Calculated properties

r2SCAN+rVV10 run on (001)-oriented polar orthorhombic Hf0.5Zr0.5O2 (space group Pca2_1) between short-circuited (110)-oriented tungsten electrodes, 8 cation planes thick, ordered alloy, bcc W strained to fit the film, abrupt single-domain model, polarization counted from cubic fluorite, with 1/6 O added for each outermost cation at its top interface, polarized toward the top interface, at the interface that the polarization points away from (remark: not checked against measurements) finished: areal density of Zr(film)–W(electrode) contacts = 13.9 per nm², closest Zr(film)···W(electrode) contact = 2.94 Å, interatomic distance averaged over Zr(film)···W(electrode) contacts = 3.42 Å
ωB97M-V//ωB97X-D3(BJ) run on gaseous SiMe(NMe2)2, name: bis(dimethylamido)(methyl)silicon finished: cation relaxation energy (E_relaxed − E_neutral geometry) = -1.38 eV, anion relaxation energy (E_relaxed − E_neutral geometry) = -0.73 eV
ωB97M-V//ωB97X-D3(BJ) run on dissociative electron ionisation of an isolated CoF3 molecule giving neutral CoF2, F⁺ and 2 outgoing electrons (remark: not checked against measurements) finished: 0 K thermochemical limit for the reaction = 20.33 eV
scalar-relativistic r2SCAN run on free pair of neutral scandium and rhodium atoms, lowest-energy state found, separate α and β spatial orbitals (remark: spin-contaminated, so the true ground state's may differ) finished: N_α − N_β at R = 0.45 Å = 0.00, N_α − N_β at R = 0.5 Å = 0.00
r2SCAN run on a-In–Ga–Zn–O with cation ratio In:Ga:Zn = 1:3:2, O atom (bonded to 3 Ga; 2.90 Å from the defect) at interstitial H (charge +1; as a hydroxyl; nearest metals Ga at 2.3 Å, Zn at 2.4 Å, Ga at 3.3 Å, Zn at 3.3 Å and Zn at 3.4 Å) (remark: such values missed their lab check; a learned potential made the glass) finished: oxygen-17 quadrupolar coupling C_Q = 5.46 MHz, η_Q = 0.40
transition-state theory on r2SCAN+rVV10 run on W(110) surface covered by half a monolayer of oxygen on triply coordinated sites in a (2×1) pattern, reaction SiMe3(NMe2) → C5H14NSi* + H* (by C-H scission, on the surface's metal atoms; SiMe3(NMe2) = (dimethylamino)trimethylsilane), 1.13 nm² surface unit cell, gas-phase pressure of 10 Pa (remark: this method missed its lab check on sticking probabilities; a lower path may exist) finished: Arrhenius activation energy of the reaction from the adsorbed state at 250 °C = 0.28 eV, log10 of the pre-exponential factor for the reaction from the adsorbed state in s⁻¹ at 250 °C = 13.6, log10 of the first-order rate constant for reaction of the adsorbed species, in s⁻¹, at 250 °C = 10.9, log10(k_rev/s⁻¹) at 250 °C = 11.6, decadic logarithm of the reaction probability per incident molecule at 250 °C = -0.2
PBEsol run on cobalt disilicide [Fm-3m], Si_Co–V_Co defect complex (remark: not checked against measurements) finished: E_b (energy cost of separating the pair) for Co vacancy and Si on Co's site = -0.15 eV
r2SCAN+rVV10 on rescaled rev-vdW-DF2 geometries run on Ru in place of one Si atom in the top plane of the Co/Si-terminated CoSi(100) surface (remark: the same calculation in rev-vdW-DF2 missed its lab check on pure metals; the slab may have a lower magnetic state) finished: segregation energy ΔE_seg referenced to a like site 4.4 Å beneath the surface (negative values favour this site) = -0.61 eV